{"compound": "Tb6Mn23", "space_group": "Fm-3m, cubic", "method": "r2SCAN", "nearest-neighbour Mn–Mn distance [Å]": 2.60, "d_NN(Tb–Mn) [Å]": 3.12}
{"compound": "Al2Te3", "space_group": "Cc, monoclinic", "method": "r2SCAN+rVV10", "d_NN(Al–Te) [Å]": 2.54}
{"compound": "LiPd4P2", "space_group": "Cmmm, orthorhombic", "method": "r2SCAN", "nearest-neighbour P–P distance [Å]": 2.16, "d_NN(Pd–P) [Å]": 2.30, "d_NN(Li–Pd) [Å]": 2.95}
{"compound": "Cs2BeGeO4", "space_group": "Fddd, orthorhombic", "method": "r2SCAN", "d_NN(Be–O) [Å]": 1.68, "d_NN(Ge–O) [Å]": 1.76, "d_NN(Cs–O) [Å]": 3.20}
{"compound": "Zr9Mo4Ru", "space_group": "P63/mmc", "method": "r2SCAN", "d_NN(Zr–Ru) [Å]": 2.63, "nearest-neighbour Mo–Mo distance [Å]": 2.70, "d_NN(Zr–Mo) [Å]": 2.92}
{"compound": "La8Rh3Au3N", "space_group": "R-3m, rhombohedral", "method": "r2SCAN", "d_NN(La–N) [Å]": 2.66, "d_NN(La–Rh) [Å]": 2.89, "d_NN(La–Au) [Å]": 3.10}
{"compound": "K4RaU3O12", "space_group": "R-3m", "method": "r2SCAN", "d_NN(U–O) [Å]": 1.89, "d_NN(K–O) [Å]": 2.52, "d_NN(Ra–O) [Å]": 3.02}
{"compound": "Sc6Rh5Au", "space_group": "Cmmm, orthorhombic", "method": "r2SCAN", "d_NN(Sc–Rh) [Å]": 2.77, "d_NN(Sc–Au) [Å]": 2.83}
{"compound": "YCr2C2", "space_group": "Fddd, orthorhombic", "method": "r2SCAN", "d_NN(Cr–C) [Å]": 1.95, "d_NN(Y–C) [Å]": 2.53}
{"compound": "V3Cr2Rh", "space_group": "P4/mmm, tetragonal", "method": "r2SCAN", "d_NN(V–Cr) [Å]": 2.52, "d_NN(V–Rh) [Å]": 2.62}
{"compound": "InSn", "space_group": "P4/mmm, tetragonal", "method": "r2SCAN", "nearest-neighbour In–In distance [Å]": 3.17, "nearest-neighbour Sn–Sn distance [Å]": 3.17}
{"compound": "ScCrAs2", "space_group": "R-3m", "method": "r2SCAN", "d_NN(Cr–As) [Å]": 2.57, "d_NN(Sc–As) [Å]": 2.72}
{"compound": "MnCo5Ga2", "space_group": "I4/mmm", "method": "r2SCAN", "nearest-neighbour Co–Co distance [Å]": 2.45, "d_NN(Mn–Co) [Å]": 2.45, "d_NN(Co–Ga) [Å]": 2.49}
{"compound": "Cu2Sn", "space_group": "P4/nmm, tetragonal", "method": "r2SCAN", "nearest-neighbour Cu–Cu distance [Å]": 2.54, "d_NN(Cu–Sn) [Å]": 2.64}
{"compound": "Mg2ZnTeO6", "space_group": "R3, rhombohedral", "method": "r2SCAN", "d_NN(Te–O) [Å]": 1.91, "d_NN(Zn–O) [Å]": 1.99, "d_NN(Mg–O) [Å]": 2.03}
{"compound": "NdPdGa", "space_group": "Pnma, orthorhombic", "method": "r2SCAN", "d_NN(Pd–Ga) [Å]": 2.64, "d_NN(Nd–Pd) [Å]": 2.95}
{"compound": "Rh8SnGe2", "space_group": "Immm, orthorhombic", "method": "r2SCAN", "d_NN(Rh–Ge) [Å]": 2.50, "nearest-neighbour Rh–Rh distance [Å]": 2.65, "d_NN(Rh–Sn) [Å]": 2.70}
{"compound": "C4H7NO5", "space_group": "P212121, orthorhombic", "method": "r2SCAN+rVV10", "d_NN(H–O) [Å]": 0.98, "d_NN(H–N) [Å]": 1.01, "d_NN(C–H) [Å]": 1.10, "d_NN(C–O) [Å]": 1.22}
{"compound": "Ba3ZnNb2O9", "space_group": "P-3m1, trigonal", "method": "r2SCAN", "d_NN(Nb–O) [Å]": 1.92, "d_NN(Zn–O) [Å]": 2.13, "d_NN(Ba–O) [Å]": 2.88}
{"compound": "C13H17NO3", "space_group": "P-1", "method": "r2SCAN+rVV10", "d_NN(H–N) [Å]": 1.06, "d_NN(C–H) [Å]": 1.08, "d_NN(C–O) [Å]": 1.27, "nearest-neighbour C–C distance [Å]": 1.34}
{"compound": "HfNb3C2As2", "space_group": "P3m1, trigonal", "method": "r2SCAN", "d_NN(Nb–C) [Å]": 2.24, "d_NN(Hf–C) [Å]": 2.28, "d_NN(Nb–As) [Å]": 2.65}
{"compound": "MgAg9In2", "space_group": "P4/mmm, tetragonal", "method": "r2SCAN", "nearest-neighbour Ag–Ag distance [Å]": 2.90, "d_NN(Mg–Ag) [Å]": 2.90, "d_NN(Ag–In) [Å]": 2.95}
{"compound": "CoSCl", "space_group": "C2/m, monoclinic", "method": "r2SCAN+rVV10", "d_NN(Co–S) [Å]": 2.18, "d_NN(Co–Cl) [Å]": 2.35}
{"compound": "PbC4NH5S2", "space_group": "P-1, triclinic", "method": "r2SCAN", "d_NN(N–H) [Å]": 1.02, "d_NN(H–C) [Å]": 1.08, "nearest-neighbour C–C distance [Å]": 1.40, "d_NN(C–S) [Å]": 1.76, "d_NN(N–Pb) [Å]": 2.67}
{"compound": "PuRuB2", "space_group": "Pnma, orthorhombic", "method": "r2SCAN", "nearest-neighbour B–B distance [Å]": 1.73, "d_NN(Ru–B) [Å]": 2.25, "d_NN(Pu–B) [Å]": 2.65}
{"compound": "FeRhAs6", "space_group": "C2/m, monoclinic", "method": "r2SCAN", "d_NN(Fe–As) [Å]": 2.37, "d_NN(Rh–As) [Å]": 2.43}
{"compound": "LiAgNpCl6", "space_group": "P-31c", "method": "r2SCAN+rVV10", "d_NN(Li–Cl) [Å]": 2.55, "d_NN(Np–Cl) [Å]": 2.61, "d_NN(Ag–Cl) [Å]": 2.72}
{"compound": "BaBeBr4", "space_group": "Pnna, orthorhombic", "method": "r2SCAN+rVV10", "d_NN(Be–Br) [Å]": 2.18, "d_NN(Ba–Br) [Å]": 3.30}
{"compound": "ZnTiTeO6", "space_group": "P-31c", "method": "r2SCAN", "d_NN(Te–O) [Å]": 1.93, "d_NN(Ti–O) [Å]": 1.96, "d_NN(Zn–O) [Å]": 2.16}
{"compound": "Cs2TlIn3F12", "space_group": "R-3m, rhombohedral", "method": "r2SCAN", "d_NN(In–F) [Å]": 2.02, "d_NN(Tl–F) [Å]": 2.82, "d_NN(Cs–F) [Å]": 2.93}
{"compound": "NdAu2In4", "space_group": "Pnma, orthorhombic", "method": "r2SCAN", "d_NN(Au–In) [Å]": 2.80, "d_NN(Nd–In) [Å]": 3.29}
{"compound": "PdCu12Au3", "space_group": "P4/mmm", "method": "r2SCAN", "nearest-neighbour Cu–Cu distance [Å]": 2.59, "d_NN(Pd–Cu) [Å]": 2.59, "d_NN(Cu–Au) [Å]": 2.64}